Crystal	Space group	System	Functional	Remark	Result
PdNiGeSi	Pmn21	-	PET-OMat-S (machine-learned potential)	-	formation energy from the elements -0.38 eV atom⁻¹
Na₃H₂I	-	(100) film, around 9 Å in thickness, indices relative to the ordered structure's axes, outermost Na exchanged for Rb	hybrid DFT (HSE06)	-	theoretical direct band gap 3.600 eV
hexagonal ordered CrW₀.₅Mo₀.₅N₂	P-6m2	-	SevenNet-0 (machine-learned potential)	-	mean atomic volume 9.4 A^3/atom
CaLaN4	C2	-	hybrid DFT (HSE06)	-	electronic density of states near the Fermi level (within about 0.4 eV) 0.367 states/eV per atom
Hf5ZrRu6	Cmmm	neutral Ru-on-Hf antisite (site 2 of 3), 36-atom cell	DFT (r2SCAN)	-	average outward breathing displacement of the defect's nearest neighbours 0.033 Å; largest host-atom relaxation distance 0.141 Å
ZrTiTe4	P2/m	Ge substituting for Te (next to 1 Ti and 2 Zr), 1 in 16	r²SCAN+D3(BJ)	-	a-axis lattice constant 6.555 Å; b-axis lattice constant 3.858 Å; cell parameter along the c axis 6.710 Å; ⟨d⟩ from the doped site to its 3 NNs 2.654 Å; volume change per atom -2.113 %
tetragonal Al₅CoSc	P4/mmm	Au_Co defect, substitution level 1/4	hybrid DFT (HSE06)	-	substitutional energy 0.30 eV
Au2In	Cmc21	(100) surface, 6.6 Å film	vdW-DF-cx	doubtful: it includes the strain energy of another functional's geometry	surface formation energy 1.21 J m⁻²
tetragonal Ni₈PtPdCo₄Mn₂	I-42m	-	DFT-PBEsol	-	net magnetic moment μ 1.09 μB per atom
monoclinic Zn₄Mg₂Se₄TeS	Cm	-	hybrid DFT (HSE06)	-	mean atomic volume 24.5 A^3/atom
cubic GaAgSc₂	Fm-3m	-	DFT (r2SCAN)	-	a-axis lattice constant 6.772 Å
monoclinic AlZnMg₃	C2/m	(110) surface plane, d_slab = 12.5 Å	hybrid DFT (HSE06)	-	theoretical energy band gap 0.00 eV
Y₆C₂NTe₃	-	(010) film, ~11 Å slab cut parallel to {11-20} of the hexagonal parent structure, with Se occupying the outermost Te sites	hybrid DFT (HSE06)	-	workfunction 2.95 eV
L12 Ru₃Nb	Pm-3m	Sc_Ru defect, substitution level 1/24	DFT-PBEsol	-	electronic density of states near the Fermi level (within about 0.4 eV) 1.091 states/eV per atom
tetragonal CuUBa₂O₆	I4/m	-	DFT-PBEsol	-	theoretical energy band gap 0.31 eV
tetragonal AgTa₈	I4/mmm	-	r²SCAN+SOC	-	theoretical energy band gap 0.00 eV
monoclinic ordered TiNiGe₀.₇₅Si₁.₂₅	Pm	Co_Ni defect (site 1 of 4), substitution level 1/8	r²SCAN+rVV10	-	electronic density of states near the Fermi level (within about 0.4 eV) 0.600 states/eV per atom
Cs2CrF6	Fm-3m	(110) surface, 6.3 Å film	r²SCAN+rVV10	-	net magnetic moment μ 0.22 μB per atom
TaNi6Ga	P-6m2	neutral O interstitial, 24-atom cell, from the pure elements	optB88-vdW	doubtful: it includes the strain energy of another functional's geometry	ΔE_f -0.25 eV
tetragonal PdPt₉Ti₂	P4/mmm	-	DFT (r2SCAN)	-	electronic density of states near the Fermi level (within about 0.4 eV) 0.735 states/eV per atom
orthorhombic RhMo₂Ta₃	Cmmm	-	vdW-DF-cx	doubtful: it includes the strain energy of another functional's geometry	formation energy from the elements -0.31 eV atom⁻¹
Mo₃Ta₃S₅NSe₆	-	sheet, intermediate pair	DFT (r2SCAN)	-	a-axis lattice constant 11.49 Å; b-axis lattice constant 19.91 Å; thickness between the outermost atoms 3.482 Å; shortest N–N distance 5.690 Å
BS2	P21/c	Ge substituting for B (site 2 of 2), 1 in 8	r²SCAN+D3(BJ)-ATM	-	net μ_spin per cell 0.994 μ_B; maximum atom-resolved spin moment 0.099 μ_B
CoPt2	I4/mmm	(110) surface, 9.6 Å film	HSE03	-	net magnetic moment μ 0.93 μB per atom